Computed values

Calculations on the cadmium zinc telluride CdZn3Te4 (space group P-43m) with LDA yield a bulk modulus K of 57 GPa.

With GGA-PBE, we obtain for Pd2Ni3 intermetallic (space group C2/m) (ferromagnetically ordered) a unit-cell edge length a of 8.763 Å, a unit-cell parameter b of 2.672 Å, a c lattice constant of 6.446 Å, a ρ of 10.09 g cm⁻³, an average distance from each atom to its closest neighbor of 2.545 Å and a ∠(a, c) of the conventional cell of 121.9 deg.

With MACE-MPA-0 (machine-learned potential), we obtain for LuYAl2O6 (space group R32) (remark: without LO-TO splitting) a highest optical phonon frequency at Γ of 754 1/cm.

Calculations on Sr2RuNbO6 (space group C2/m) (+1.6% biaxial strain in the (001) plane) with RPBE yield a DOS near E_F (about ±0.2 eV) of 0.328 states/eV per atom, a spin polarisation near the Fermi level of -82.08 % and a maximum site-projected spin moment of 0.722 Bohr magnetons.